compound & case & functional & spin population summed over all Hg atoms [electrons] & spin population summed over all Mg atoms [electrons] & spin population summed over all O atoms [electrons] \\
\hline
rock-salt MgO & mercury-on-magnesium substitution (Hg$_\text{Mg}$), charge +1, spin 1/2, about D4h symmetry & r²SCAN on HSE06 geometries & 0.23 & 0.00 & 0.77 \\